Task: estimate the rev-vdW-DF2 result for the band of the O-H stretch of weakly hydrogen-bonded OH bonded to Si (the higher in wavenumber of 2 such; 2 modes per cell) at the reacting site before the step O-H* + SiMe3(OMe) → O-SiMe2(OMe)* + CH4 on hydroxylated α-cristobalite SiO2(101) (single silanols, 4.9 OH/nm²) (1.6 nm² cell).
Answer: mean length of the stretching bonds 0.976 Å